## GeAs₂Te₄ (space group R-3m), Au replacing Ge (Au_Ge), sublattice concentration 1/4
r²SCAN+rVV10 results
ΔE_sub: 0.32 eV

## CrPdP (space group P-62m), (10-10) surface, 5.5 Å thick
rev-vdW-DF2+SOC results
density of states N(E) averaged over approximately EF ± 0.2 eV: 0.521 states/eV per atom
maximum local spin moment: 3.393 μB
max. abs. orbital moment on a single atom: 0.020 μB